DFT results

compound	symmetry	case	functional	average DOS within approximately ±0.4 eV of the Fermi level [states/eV per atom]
HfMoS<sub>2</sub>Te<sub>2</sub>	P-6m2, #187	Bi-for-Te substitution (Bi<sub>Te</sub>), 12.5% Bi	HLE17	0.527
BaMgIn2Ga2	P-3m1	-	optB86b-vdW	0.499
Pt<sub>6</sub>PdSn	P4/mmm, #123	Ga-for-Sn substitution (Ga<sub>Sn</sub>), 1 in 4	r2SCAN	0.930
Pd	Fm-3m	-	r²SCAN+D3(BJ)-ATM	1.736